Calculated properties

HfTiAs2Br2, ultrathin sheet, biaxial strain ε∥ = +1% / DFT-PBE (remark: doubtful) / electron affinity: 3.86 eV
Ge2PBr, ultrathin sheet, biaxial strain ε∥ = +1% / DFT-PBEsol / electron affinity: 4.39 eV
AlGa2Sb3S9, ultrathin sheet / DFT-r2SCAN (remark: doubtful) / electron affinity: 5.01 eV
Ge3S5Se, ultrathin sheet / DFT-PBE (remark: doubtful) / electron affinity: 5.66 eV
GaN (gallium(III) nitride), ultrathin sheet / DFT-PBE / electron affinity: 3.13 eV
InGaSe2, ultrathin sheet, uniaxial strain of -1.6% in the sheet plane, transverse to the shortest primitive vector / SCAN (remark: doubtful) / electron affinity: 4.27 eV
W2S3Se, ultrathin sheet / DFT-PBE (remark: doubtful) / electron affinity: 3.86 eV
SnGeHf2O6, ultrathin sheet / DFT-r2SCAN (remark: doubtful) / electron affinity: 2.66 eV
GeBiSbSe4, ultrathin sheet / optB88-vdW (remark: doubtful) / electron affinity: 5.96 eV
Bi2Sb4Se3Te6, ultrathin sheet, biaxial strain ε∥ = +4% / DFT-PBEsol / electron affinity: 5.10 eV
In3GaSe3S, ultrathin sheet, biaxial strain ε∥ = +0.75% / DFT-PBEsol / electron affinity: 4.47 eV
SnS2, sheet / DFT-PBE / electron affinity: 5.24 eV
CdBrI, sheet / DFT-PBE (remark: doubtful) / electron affinity: 4.06 eV
ZnPb2O3, ultrathin sheet, keeping the ZnSn2O3 lattice / DFT-HSE06 / electron affinity: 1.77 eV
TiZr2S6, ultrathin sheet, uniaxial strain of -2.4% in the sheet plane, transverse to the shortest primitive vector / DFT-PBEsol / electron affinity: 5.61 eV
SnSe (tin(II) selenide), ultrathin sheet, biaxial strain ε∥ = -2% / HSE06@PBE / electron affinity: 3.26 eV
SnBiSbTe4, sheet / PBE+D3(BJ) (remark: doubtful) / electron affinity: 4.25 eV
BiScTe3, sheet / DFT (LDA) / electron affinity: 4.10 eV
PbZrBr6, ultrathin sheet / DFT-PBEsol / electron affinity: 4.21 eV
NbOBrI, sheet, -0.75% biaxial strain in its plane / LAK / electron affinity: 4.69 eV
Mg2Br3F, ultrathin sheet / PBE0@PBE (remark: doubtful) / electron affinity: 3.10 eV
ZrSe2 (zirconium(IV) selenide), ultrathin sheet / DFT-r2SCAN / electron affinity: 5.12 eV
ZrSSe, sheet / DFT-PBEsol / electron affinity: 5.27 eV
MnSb2F12, ultrathin sheet, uniaxial strain of +1.5% in the sheet plane, transverse to the shortest primitive vector / DFT-r2SCAN / electron affinity: 5.65 eV